* Al4NAs3 [Amm2]: r2SCAN+D4 calculated energy band gap 0.00 eV
* monoclinic Ag6In [C2/m], lattice fixed to that of Ag6Al: rev-vdW-DF2 calculated energy band gap 0.00 eV
* monoclinic Al8P5Sb3 [Pm], lattice fixed to that of Ga8P5Sb3: r2SCAN meta-GGA calculated energy band gap 0.74 eV
* rhombohedral MgCd2WO6 [R3], [0001], [11-20] shear strain component = +4.5%: evGW0@r2SCAN calculated energy band gap 4.05 eV
* MoIr2 [Cmcm]: HISS+SOC calculated energy band gap 0.00 eV
* monoclinic SiSSe [Cc]: DFT-LDA calculated energy band gap 2.21 eV
* LiBeP [P4/nmm], +0.75% uniaxial strain along [001]: HSE06@PBE calculated energy band gap 1.85 eV
* LaSc3O6 [R3]: DD-r2SCANH calculated energy band gap 6.93 eV
* tetragonal MoVFeAl [P4mm]: GGA-PBEsol calculated energy band gap 0.00 eV
* tetragonal CsNaCdSe2 [I-4m2], lattice fixed to that of CsNaCdS2: r2SCAN meta-GGA calculated energy band gap 1.96 eV
* tetragonal Fe6AlGaSi4 [I4/mmm]: rSCAN calculated energy band gap 0.00 eV
* triclinic CuSeO3 [P-1], 8 GPa: SCAN+rVV10 (remark: not the ground state) calculated energy band gap 0.66 eV; vs experiment: CuSeO3 (phase not stated) at ambient pressure: band gap = 3.9 eV
* Sr2AlVO6 [Fm-3m]: SCAN0 calculated energy band gap 3.66 eV
* rhombohedral La6IrO12 [R-3]: r2SCAN0 calculated energy band gap 3.20 eV
* KAsS2 [P-3m1]: BEEF-vdW calculated energy band gap 0.96 eV
* Li2RbPSe2S2 [Fmm2]: TPSSh calculated energy band gap 2.77 eV
* MgZn4S3Te2 [Imm2], +2% uniaxial strain along [100]: GGA-PBEsol calculated energy band gap 1.06 eV
* tetragonal SrMg2H6 [P4/mmm], 4 GPa: HSE06 hybrid DFT calculated energy band gap 3.73 eV
* triclinic Ca4AsP11 [P1], -2% (100) biaxial strain: HSE06 hybrid DFT calculated energy band gap 1.77 eV
* orthorhombic NiIrCo2 [F222]: r2SCAN meta-GGA calculated energy band gap 0.00 eV
* triclinic Ta4Mo [P-1]: DFT-LDA calculated energy band gap 0.00 eV
* tetragonal Na2Li2Cl3Br [P4/mmm]: HSE06 hybrid DFT calculated energy band gap 6.56 eV
* monoclinic Na2MnSnSTe3 [Cm]: r2SCAN meta-GGA calculated energy band gap 0.17 eV
* trigonal CsK2ScP2O8 [P-3m1], uniaxial [11-20] strain of +2.4%, laterally clamped: DFT-LDA calculated energy band gap 3.83 eV